{"formula": "amorphous Si0.87Al0.13O0.175N1.173", "xc": "r2SCAN+rVV10", "remark": "a learned potential made the glass", "mass density [g/cm³]": 3.03}
{"formula": "amorphous 43.9B2O3-40.3SiO2-15.8ZrO2 (mol%)", "xc": "DFT-r2SCAN", "remark": "a learned potential made the glass", "low-frequency dielectric constant": 4.625}